* F2FeO2Sb in C2/c, at a pressure of 6 GPa: r²SCAN longest distance from Sb to its first shell of neighbours 2.160 Å, change in volume -7.294 %
* As3B4In4Sb5 in Pmm2, +0.75% uniaxial strain parallel to [100]: r²SCAN longest distance from Sb to its first shell of neighbours 2.363 Å, mean transverse strain -0.217 %
* AlBNSb in Cm, -1.5% uniaxial strain along [010]: r²SCAN longest distance from Sb to its first shell of neighbours 2.255 Å, mean transverse strain 0.386 %
* InSb in Pmmn, (100) plane strained biaxially by +0.5%: PBE longest distance from Sb to its first shell of neighbours 3.107 Å, strain normal to the (100) plane -0.402 %
* Al3As2Ga3Sb4 in Cm, (100) plane strained biaxially by -1.6%: r²SCAN longest distance from Sb to its first shell of neighbours 2.673 Å, strain normal to the (100) plane 0.949 %
* AgS2Sb in Pmmm, (001) plane strained biaxially by +0.8%: PBEsol longest distance from Sb to its first shell of neighbours 2.692 Å, strain normal to the (001) plane -0.591 %
* Al4GaSb5 in Cm, (100) plane strained biaxially by -2.4%: PBE longest distance from Sb to its first shell of neighbours 2.692 Å, strain normal to the (100) plane 1.586 %
* HfPSbW in Imm2, (001) plane strained biaxially by -1.2%: PBE longest distance from Sb to its first shell of neighbours 2.891 Å, strain normal to the (001) plane 1.292 %
* As3Ga5Sb2 in Cm, (001) plane strained biaxially by -3.6%: PBEsol longest distance from Sb to its first shell of neighbours 2.620 Å, strain normal to the (001) plane 2.769 %
* valentinite (O3Sb2), (010) plane strained biaxially by +0.5%: PBEsol longest distance from Sb to its first shell of neighbours 2.062 Å, strain normal to the (010) plane -0.031 %
* GaS2SbTe in Imm2, at a pressure of 4 GPa: r²SCAN longest distance from Sb to its first shell of neighbours 2.810 Å, change in volume -14.14 %
* GaAlPSb in Pmm2, -1% biaxial strain in the (010) plane: PBEsol longest distance from Sb to its first shell of neighbours 2.596 Å, strain normal to the (010) plane 0.618 %
* AlAs2Ga6InSb6 in Imm2, -0.8% uniaxial strain parallel to [010]: r²SCAN longest distance from Sb to its first shell of neighbours 2.730 Å, mean transverse strain 0.211 %
* BiGe2Sb3Te8 in Cm, -1.5% uniaxial strain parallel to [010]: PBEsol longest distance from Sb to its first shell of neighbours 3.259 Å, mean transverse strain 0.550 %
* InGa2AlSb4 in Pmm2: PBEsol longest distance from Sb to its first shell of neighbours 2.791 Å
* GaInPSb in Pmm2, (010) plane strained biaxially by -0.8%: PBEsol longest distance from Sb to its first shell of neighbours 2.749 Å, strain normal to the (010) plane 0.523 %
* AlAs4Ga4Sb in Imm2: PBE longest distance from Sb to its first shell of neighbours 2.630 Å
* Al2AsSb in Pmn21, -1.5% uniaxial strain parallel to [010]: PBEsol longest distance from Sb to its first shell of neighbours 2.652 Å, mean transverse strain 0.392 %
* Sb4SeTe5 in P1: r²SCAN+D3(BJ) longest distance from Sb to its first shell of neighbours 3.211 Å
* NiSb2 in Pnnm, +0.8% biaxial strain in the (010) plane: r²SCAN longest distance from Sb to its first shell of neighbours 2.895 Å, strain normal to the (010) plane -0.387 %
* InAl3Sb4 in Amm2, +1% uniaxial strain along [001]: PBE longest distance from Sb to its first shell of neighbours 2.833 Å, mean transverse strain -0.316 %
* Bi2Sb4SeTe8 in Cm, +4.5% biaxial strain in the (100) plane: r²SCAN+D3(BJ) longest distance from Sb to its first shell of neighbours 3.257 Å, strain normal to the (100) plane -4.719 %
* Ag3Sb in Pmmn, (010) plane strained biaxially by +3%: PBEsol longest distance from Sb to its first shell of neighbours 3.106 Å, strain normal to the (010) plane -2.884 %
* Sb2S in Cmce, at 6 GPa: PBEsol longest distance from Sb to its first shell of neighbours 3.110 Å, change in volume -9.863 %